{"compound": "Ca4SiP4", "space_group": "P42/nmc", "method": "r²SCAN", "electron effective mass m* [m₀]": 0.66}
{"compound": "C20H15NS", "space_group": "No. 4", "method": "r2SCAN+rVV10", "electron effective mass m* [m₀]": 6.30}
{"compound": "Np1 Pb1 Rb2 S4", "space_group": "No. 10", "method": "r2SCAN+rVV10", "electron effective mass m* [m₀]": 13.00}
{"compound": "Ca3 O6 Te1", "space_group": "No. 146", "method": "r²SCAN", "electron effective mass m* [m₀]": 0.60}
{"compound": "F1 I1 Mn1", "space_group": "No. 14", "method": "r2SCAN+U+rVV10", "electron effective mass m* [m₀]": 7.50}
{"compound": "Mo2 S4 Se2 V1", "space_group": "No. 156", "method": "r2SCAN+rVV10", "electron effective mass m* [m₀]": 0.75}
{"compound": "TiSnO4", "space_group": "I-4m2", "method": "r²SCAN", "electron effective mass m* [m₀]": 1.10}
{"compound": "U6O11", "space_group": "Cm", "method": "r2SCAN+U", "electron effective mass m* [m₀]": 7.20}
{"compound": "Ba1 Cd1 Cl4", "space_group": "No. 125", "method": "r2SCAN+rVV10", "electron effective mass m* [m₀]": 0.54}
{"compound": "I4 O1 Ta1 Tl1", "space_group": "No. 5", "method": "r2SCAN+rVV10", "electron effective mass m* [m₀]": 0.65}
{"compound": "Ca3Si2O6(OH)2·2H2O", "space_group": "Cc", "method": "r²SCAN", "electron effective mass m* [m₀]": 0.48}
{"compound": "Ag1 Cd1 F6 Ga1", "space_group": "No. 163", "method": "r²SCAN", "electron effective mass m* [m₀]": 0.50}
{"compound": "ordered BaAs0.5P0.5", "space_group": "No. 8", "method": "r2SCAN+rVV10", "electron effective mass m* [m₀]": 0.67}
{"compound": "Hf1 O7 Pb1 Si2", "space_group": "No. 5", "method": "r²SCAN", "electron effective mass m* [m₀]": 1.10}
{"compound": "Au1 Fr3 S2", "space_group": "No. 167", "method": "r2SCAN+rVV10", "electron effective mass m* [m₀]": 0.44}
{"compound": "Cl6 Er1 In1 Sr1", "space_group": "No. 163", "method": "r2SCAN+rVV10", "electron effective mass m* [m₀]": 1.70}
{"compound": "O5 Sc1 Sr2 Tl1", "space_group": "No. 46", "method": "r²SCAN", "electron effective mass m* [m₀]": 0.55}
{"compound": "Li3Sc2(PO4)3", "space_group": "P21/c", "method": "r²SCAN", "electron effective mass m* [m₀]": 23.00}
{"compound": "Ca2ZnSb2", "space_group": "Pnma", "method": "r2SCAN+rVV10", "electron effective mass m* [m₀]": 0.34}
{"compound": "C9H13NO3", "space_group": "No. 4", "method": "r2SCAN+rVV10", "electron effective mass m* [m₀]": 6.80}
{"compound": "C6H16Br4Cu2N2", "space_group": "No. 14", "method": "r2SCAN+rVV10", "electron effective mass m* [m₀]": 0.76}
{"compound": "As2 Pa1 Rb1", "space_group": "No. 166", "method": "r2SCAN+rVV10", "electron effective mass m* [m₀]": 7.50}
{"compound": "F2 O2 S1", "space_group": "No. 92", "method": "r2SCAN+rVV10", "electron effective mass m* [m₀]": 0.72}
{"compound": "Ag1 Ca3 Cs4 F12", "space_group": "No. 229", "method": "r²SCAN", "electron effective mass m* [m₀]": 27.00}